r²SCAN+rVV10 run on SrInIO6 (P312), (0001) surface plane finished: semilocal ionisation energy = 5.25 eV, semilocal electron affinity = 2.11 eV
r²SCAN+rVV10 run on LiGaO2 (Pmc2_1), (010) surface plane finished: semilocal ionisation energy = 6.47 eV, semilocal electron affinity = 2.69 eV
DFT-r2SCAN run on Be4Te3Se (Pmn2_1), (100) surface plane finished: semilocal ionisation energy = 5.39 eV, semilocal electron affinity = 2.66 eV
r²SCAN+rVV10 run on Hg2TiO4 (Fddd), (001) surface plane finished: semilocal ionisation energy = 6.84 eV, semilocal electron affinity = 4.57 eV